[GGA-PBEsol] Mg₃CdO₂S₂ (No. 5) (remark: doubtful): hole mass (harmonic mean over directions) = 3.351 m_e
[GGA-PBEsol] KLi2Ag2NBr2 (R-3m): hole mass (harmonic mean over directions) = 0.928 m_e